Calculated properties

hydroxylated α-Al₂O₃(0001) (15.3 bridging OH/nm²), adsorbed product of the step O-H* + O-MoF5* → (O)2MoF4* + HF (earlier: MoF6 binds at O-H and loses F as HF), adsorbate coverage of 0.73 per nm²; r2SCAN on r2SCAN+rVV10 geometries (remark: the product may have lower forms); adsorption-induced vacuum level shift ΔE_vac (relative to the surface without adsorbate): 1.42 eV
one Sc atom on free-standing graphene with a divacancy; RPBE on r2SCAN+rVV10 geometries (remark: not checked against measurements; leaving the opening costs more); permeation barrier across the sheet, referenced to the landing site: 1.08 eV
bare Si(100), with buckled dimers (p(2×2)), C atom (bonded to 3 H and Si; one of 3 alike) of intact adsorbed SiMe3(NMe2), coverage 0.85 per nm²; r2SCAN ΔSCF on r2SCAN+rVV10 geometries (remark: its lab check passed, but had no case like this); C 1s core-level binding energy (CLBE, from the surface's pre-adsorption vacuum level, aligned to one measured peak): 289.69 eV
the gas-phase reaction SeH(OH) → SeH + OH; a collision-limit estimate on PBE0-D3(BJ) (remark: not checked against measurements); log10(k∞,max/s⁻¹) at 200 °C: -11.2; log10(k∞,max/s⁻¹) at 300 °C: -6.4; log10(k∞,max/s⁻¹) at 400 °C: -3.0
gaseous Zr(allyl)Cl3⁺, doublet, cation of: (allyl)trichlorozirconium; ωB97X-D3(BJ); Hirshfeld atomic charge of Zr: 0.71 e; allyl ligand charge (Hirshfeld): 0.51 e; partial charge per Cl atom (Hirshfeld): -0.07 e; Hirshfeld spin population ρ_spin(Zr): 0.10; Hirshfeld spin population on the allyl ligand: 0.82; minimum Hirshfeld atomic spin population ρ_s(Cl): 0.00
HI adsorbed on Si-terminated Mo5Si3(110); detailed balance with unit sticking on rev-vdW-DF2 (remark: this method missed its lab check on binding energies; some starts fell apart, so it may be short-lived); log10 of the thermal desorption rate constant k_des in s⁻¹ at 200 °C: 10.3; log10 of the thermal desorption rate constant k_des in s⁻¹ at 300 °C: 11.1; log10 of the thermal desorption rate constant k_des in s⁻¹ at 400 °C: 11.7
a bilayer of WSSe (S-W-Se from the bottom) on MoSSe (Se-Mo-S from the bottom) in AbA BaB stacking, sites lettered from the bottom, anions in capitals, strained to a common lattice; HSE06 on r2SCAN+rVV10 geometries (remark: not checked against measurements); computed electronic band gap: 1.40 eV
a-In–Ga–Zn–O with cation ratio In:Ga:Zn = 3:1:1, O atom (of a hydroxyl; neighbours In at 2.14 Å (which has 6 O), In at 2.34 Å (6 O), In at 2.43 Å (5 O); H at 0.969 Å; 0.97 Å from the defect) at interstitial H (charge +1; as a hydroxyl; nearest metals In at 2.5 Å, In at 2.8 Å, In at 2.9 Å, In at 3.1 Å and In at 3.1 Å); r2SCAN with a full core hole (remark: such values missed their lab check; a learned potential made the glass); O K-edge NEXAFS onset shift referenced to the same atom without the defect: 2.33 eV; O K-edge absorption centroid shift relative to the same atom without the defect: 0.96 eV
beta-silicon nitride, Nᵢ, charge state -1, at the N site coordinated by 3 Si at 1.73–1.74 Å; DFT-r2SCAN (remark: such values missed their lab check; the frozen core may make Si's shifts 10 to 20% too large); ΔE_B(Si 2p) w.r.t. perfect bulk (initial-state approx., 1 atom, 1.7 Å from defect center): -0.90 eV; ΔE_B(Si 2p) w.r.t. perfect bulk (initial-state approx., 1 atom, 1.8 Å from defect center): -0.75 eV; ΔE_B(Si 2p) w.r.t. perfect bulk (initial-state approx., 1 atom, 2.2 Å from defect center): -0.38 eV; ΔE_B(Si 2p) w.r.t. perfect bulk (initial-state approx., 1 atom, 2.6 Å from defect center): -0.96 eV; ΔE_B(Si 2p) w.r.t. perfect bulk (initial-state approx., 1 atom, 2.9 Å from defect center): -0.45 eV; ΔE_B(Si 2p) w.r.t. perfect bulk (initial-state approx., 1 atom, 3.1 Å from defect center): -0.52 eV
bare Ru(0001) vs. a-HfO₂ (6.7 OH/nm²), initial uptake of (cyclopentadienyl)tris(dimethylamido)hafnium after the inhibitor thiophene (100 Pa; a full layer wherever it stays), precursor partial pressure 10 Pa; transition-state theory on r2SCAN+rVV10 (no better than guessing on published processes) (remark: this method missed its lab check on sticking probabilities; first steps on ideal surfaces, not a film's selectivity; one patch of a glass that a learned potential made; this approach missed its lab check on selectivity; uptake on Ru(0001) is rough); log10 of the uptake rate ratio of Ru(0001) to HfO₂ at 150 °C: -5.9; log10 of the uptake rate ratio of Ru(0001) to HfO₂ at 250 °C: -6.9; log10 of the uptake rate ratio of Ru(0001) to HfO₂ at 350 °C: -7.5
bulk solid phase of Sc₂O₃ (Ia-3), etch reaction 1/2 Sc2O3(s) + 3 Hacac(g) → Sc(acac)3(g) + 1.5 H2O(g); rev-vdW-DF2//r2SCAN+rVV10 (remark: only r2SCAN+rVV10 has a lab check's verdict); net reaction energy per atom removed: -0.10 eV
Cl-covered Cu(111) at a coverage of 4.6 Cl atoms/nm², starting from the clean surface, in-plane supercell area: 0.66 nm2; r2SCAN+rVV10 (remark: from a provisional projection); average Cl-Cu ICOHP for added Cl at an fcc hollow site bonded to 3 Cu: -1.23 eV; avg. Cl-Cu ICOBI bond order (fcc hollow, added Cl bonded to 3 Cu): 0.17
YAl3N4 (Cm), Ni on Y's site, an ordered alloy; DD-RSH-CAM (remark: less sure for a partly filled d or f shell; this method missed its lab check); (+/0) defect level above the top of the valence band: 0.80 eV; (+/0) defect level below the bottom of the conduction band: 3.47 eV; (0/-) defect level above the top of the valence band: 1.86 eV; (0/-) defect level below the bottom of the conduction band: 2.41 eV
Si at the coincidence-site interface formed by Mo(110) and wurtzite-type AlN(0001̄) with N termination, Γ = 1/0.84 atoms/nm², 6:5 interface supercell, twisted by 19.5°, AlN lattice strained 1.4% and -0.6%; DFT-r2SCAN (remark: not checked against measurements; an idealized interface, with no sites tried inside the AlN); solute segregation energy to the free Mo fracture surface relative to a substitutional site in bulk Mo (negative if bound): -1.19 eV
a-In–Ga–Zn–O with cation ratio In:Ga:Zn = 2:1:1, Zn atom (neighbours O at 1.94, 2.00 and 2.09 Å; H at 1.54 Å; nearest metal Ga at 3.03 Å; 1.54 Å from the defect) at interstitial H (charge -1; as H on metal; nearest metals Zn at 1.5 Å, Ga at 2.1 Å, In at 2.6 Å, In at 3.2 Å and Ga at 3.5 Å); LAK on r2SCAN geometries (remark: such values missed their lab check; a learned potential made the glass; usually not the lowest form at this charge); C_Q(⁶⁷Zn): 31.5 MHz; η_Q: 0.78
Cl atom loss on electron ionization of gaseous Si(CF₃)Cl leaving a rearranged Si(CF₃)⁺ cation and 2 free electrons; CCSD(T)//ωB97X-D3(BJ) (remark: not checked against measurements); E_th (thermochemical, 0 K): 11.03 eV